Rb3HoV2O8 in P-3m1 / PBE+U / ΔE$_f$: -2.73 eV/atom
rutile HfO$_2$ / DFT (PBEsol) / ΔE$_f$: -3.66 eV/atom [experiment: HfO2 (phase not stated): formation enthalpy = -1147.7 kJ/mol]
RuCo2PdSi8 in P4/mmm / DFT (PBEsol) / ΔE$_f$: -0.48 eV/atom
NbW$_2$VSi$_5$ in Cm / rev-vdW-DF2 / ΔE$_f$: -0.19 eV/atom
CuBiNb$_2$O$_6$ in Pmm2 / DFT (PBE) (remark: doubtful: it includes the strain energy of another functional's geometry) / ΔE$_f$: -1.77 eV/atom
Cu$_2$SiO$_3$ in Cmc2$_1$ / DFT (PBE) / ΔE$_f$: -1.44 eV/atom
ThAu in Cmcm / LAK / ΔE$_f$: -0.68 eV/atom
Fe$_3$GaC in Pm$\bar{3}$m, ferromagnetic / r2SCAN meta-GGA (remark: doubtful) / ΔE$_f$: 0.08 eV/atom
CoMnSSe in R3m / PET-OMat-S (machine-learned potential) (remark: doubtful) / ΔE$_f$: -0.27 eV/atom
YScAlN3 in Cmmm / DFT (PBEsol) / ΔE$_f$: -1.55 eV/atom
TaRu$_3$ in Pm$\bar{3}$m / DFT (PBEsol) (remark: doubtful: it includes the strain energy of another functional's geometry) / ΔE$_f$: -0.16 eV/atom
Ga$_6$PAs$_5$ in P3m1 / PET-OMAD-S+D3(BJ) (machine-learned potential) / ΔE$_f$: -0.28 eV/atom
MoC2 in P63/mmc / r2SCAN meta-GGA / ΔE$_f$: 0.99 eV/atom
In$_3$AsSb$_2$ in Cm, ordering with P1 symmetry, 50% of pairs unlike / SevenNet-l3i5 (machine-learned potential) / ΔE$_f$: -0.15 eV/atom
AuBiS$_2$ in P3m1 / MACE-MPA-0 (machine-learned potential) / ΔE$_f$: 0.00 eV/atom
KLi$_6$VO$_6$ in R$\bar{3}$m / PBE+U / ΔE$_f$: -2.21 eV/atom